First-principles data

Crystal  Case  Functional  Remark  O 1s binding energy (referenced to the vacuum level of the adsorbate-free surface, calibrated to one measured line) [eV]  XPS chemical shift of O 1s from the substrate component [eV]
α-cristobalite SiO2(101) with 4.9 single silanols per nm²  surface O atom (bonded to 2 Si, and to Ru of the adsorbate; 2.1 Å below the adsorbate-free surface's top heavy atom) beside the adsorbed product of the step O-Ru(C5H5)* + H2 → O-RuH* + CpH (earlier: RuCp2 binds at O-H and loses Cp as CpH), coverage 0.61 per nm²  HSE06 ΔSCF on r2SCAN+rVV10 geometries  its lab check passed, but had no case like this; the product may have lower forms  537.88  -0.08